At the DFT (r2SCAN) level, a substitutional phosphorus impurity at the sulfur site (P_S) (5-fold site) in orthorhombic Mn2SnS4 (space group Cmmm, orthorhombic) (1 of 16 replaced) shows a ΔE_sub of 2.27 eV.

According to PBEsol+SOC, the (111) surface of UGe3 (space group Pm-3m) (7.2 Å film) has a density of states within about 0.2 eV of the Fermi energy of 1.869 states/eV per atom.

According to DFT-PBEsol, a (110) slab of tetragonal MoRuAl (space group I4mm, tetragonal) (6.2 Å slab) has an electron work function of 4.53 eV.

According to PET-OMat-S (machine-learned potential), hexagonal ScAuIn (space group P63/mmc, hexagonal) (remark: without LO-TO splitting) has a maximum zone-center phonon frequency (no LO-TO splitting) of 205 cm-1.

At the DFT-PBEsol level, a substitutional sulfur impurity at the oxygen site (S_O) in tetragonal Na2TlPO4 (space group I-42m, tetragonal) (1 of 16 replaced) shows a calculated widest band gap in the vicinity of the Fermi level of 3.021 eV and a calculated electronic gap between occupied and empty levels of 3.021 eV.

According to DFT (r2SCAN), a (001) slab of tetragonal HfCo4Ge6 (space group I-42m, tetragonal) (4.3 Å slab) has a density of states within about 0.2 eV of the Fermi energy of 0.566 states/eV per atom.

At the optB88-vdW level, a (001) slab of orthorhombic CaIrGa4 (space group Pmma, orthorhombic) (6.9 Å slab) shows an electron work function of 3.54 eV.

According to optB88-vdW, a neutral native carbon interstitial (C_i) in monoclinic Sn5Ge6C (space group Cm, monoclinic) (36-atom host supercell) has a density of states within about 0.4 eV of the Fermi energy of 0.122 states/eV per atom.

According to DFT-PBEsol, a neutral tantalum-on-titanium antisite (Ta_Ti) in tetragonal ordered TiTa2.5Nb0.5 (space group I4/mmm, tetragonal) (32-atom simulation cell, with respect to the elemental phases) has a defect formation energy of -0.16 eV.

At the DFT (r2SCAN) level, Ta substituting for Hf in HfSb2 (space group I4/mcm) (1 in 8) shows a ΔE_sub of 1.21 eV.

According to DFT (r2SCAN), the (11-20) surface of CdSnS2 (space group P63mc) (9.9 Å film) has an ionization potential of 5.53 eV.

According to rev-vdW-DF2, the (110) surface of Cs2TaBr6 (space group Fm-3m) (15.1 Å film) has a density of states within about 0.2 eV of the Fermi energy of 1.234 states/eV per atom.

At the PET-OMat-S (machine-learned potential) level, a (100) slab of tetragonal Zr8Cu (space group I4/mmm, tetragonal) (4.7 Å slab) shows a specific surface energy of 1.60 J m⁻².

According to hybrid DFT (HSE06), a (001) slab of orthorhombic ordered Si0.5Sn0.5 (space group Pnnm, orthorhombic) (10.6 Å film with H-terminated surfaces) has a calculated min. direct gap of 1.732 eV and a surface energy γ relative to the bulk crystal and gas-phase H2 of 0.265 J m⁻².

According to DFT (r2SCAN), Ba8Pd3Cu (space group R-3m) has a lattice constant a of 9.266 Å and a length of lattice vector c of 22.77 Å.

According to PET-MAD-S 1.6 (machine-learned potential), Y3ScGeBiTe2 (space group Pm) has an incompressibility of 55 GPa.

At the DFT-PBEsol level, a neutral indium vacancy defect (Vac_In) (site 2 of 3) in trigonal In3Ga3N4As2 (space group P3m1, trigonal) (36-atom simulation cell, with respect to the elemental phases) shows a defect formation energy of 0.64 eV.

At the HLE17 level, a (110) slab of orthorhombic Sc2Ag3Ga2 (space group Cmmm, orthorhombic) (12.0 Å slab) shows a density of states within about 0.2 eV of the Fermi energy of 0.623 states/eV per atom.

According to hybrid DFT (HSE06), a (11-20) slab of rhombohedral LaNiO3 (space group R-3c, rhombohedral) (8.1 Å slab) has an ionization potential of 6.70 eV.

According to hybrid DFT (HSE06), a substitutional arsenic impurity at the sulfur site (As_S) (site 3 of 4) in orthorhombic PbCd7S8 (space group Amm2, orthorhombic) (x_As = 6.25%) has a calculated widest band gap in the vicinity of the Fermi level of 0.520 eV and a calculated electronic gap between occupied and empty levels of 0.000 eV.

According to DFT (r2SCAN), a (100) slab of tetragonal LaZnNiGe2 (space group I-4m2, tetragonal) (6.2 Å slab) (remark: doubtful) has a density of states within about 0.2 eV of the Fermi energy of 0.556 states/eV per atom.

According to PET-OMat-S (machine-learned potential), the (110) surface of Al2GeS (space group I-42d) (9.9 Å film) has a specific surface energy of 0.60 J m⁻².

According to hybrid DFT (HSE06), a (110) slab of tetragonal B2PAs (space group I-42d, tetragonal) (9.8 Å slab) has a calculated min. direct gap of 1.963 eV.

According to r2SCAN+D4, a substitutional cadmium impurity at the zinc site (Cd_Zn) in wurtzstannite Cu2ZnSiSe4 (x_Cd = 12.5%) has a calculated widest band gap in the vicinity of the Fermi level of 0.954 eV and a calculated electronic gap between occupied and empty levels of 0.954 eV. When undoped Cu2ZnSiSe4 (wurtz-stannite, Pmn21) is measured, the band gap is 2.2 eV (indirect, E parallel to c, extrapolated to 0 K).